Simulation summary

| crystal | functional | remark | reaction energy (each species adsorbed separately) [eV] |
|---|---|---|---|
| reaction between adsorbed cyclo[C(C(CH3)2)CHCHC(CH2)CHCH] and adsorbed O that yields adsorbed cyclo[C(C(CH2)(CH3))CHCHC(CH2)CHCH] and OH on Ru(0001) | rev-vdW-DF2 | not checked against measurements | 0.24 |